First-principles data

compound, symmetry, case, method, remark, mean change in bond length on relaxing from the ideal cut [%], largest distance between nuclei across the wire [Å]
TiSi2, Cmcm, "free-standing 0.78 nm diameter [100] nanowire, 12 atoms per repeat, as Ti4Si8", r²SCAN, "magnetic here, unlike the bulk, perhaps spuriously", -1.5, 7.5
Al1 Cu3, No. 59, "isolated [001] nanowire with a diameter of 0.64 nm, made, stoichiometry Al₃Cu₉, 12 atoms per cell along the wire, b longer than a", r²SCAN, partly reconstructed from the ideal cut, -0.9, 5.1
Al1 Nb3, No. 223, "isolated [100] nanowire with a diameter of 1.02 nm, made, 24 atoms/cell, cell formula Al₆Nb₁₈", r²SCAN, "magnetic here, unlike the bulk, perhaps spuriously", -2.3, 9.0
Si2 Ta1, No. 180, "isolated [0001] nanowire with a diameter of 0.87 nm, made, 27 atoms/cell, cell formula Ta₉Si₁₈", r²SCAN, "partly reconstructed from the ideal cut; magnetic here, unlike the bulk, perhaps spuriously", -0.3, 8.0